First-principles data

DFT (r2SCAN) run on a-InGaZnO4 at a low density of 4.75 g/cm³, In atom (bonded to 5 O and 1 H; to 6 O without the defect; 1.91 Å from the defect) at an O vacancy holding one H (charge +1; as H on metal; the missing O was bonded to 1 In and 3 Zn; nearest metals Zn at 1.9 Å, In at 1.9 Å, Zn at 2.0 Å, Zn at 3.1 Å and Zn at 3.2 Å) (remark: not checked against measurements; a learned potential made the glass; without the cell's charged background, about 0.2 eV higher per unit of positive charge; with the core hole its sign may differ) finished: initial-state In 1s core-level binding energy shift relative to the In average in the defect-free film = 0.47 eV, initial-state chemical shift of the In 1s XPS binding energy from the same atom's defect-free value = 0.19 eV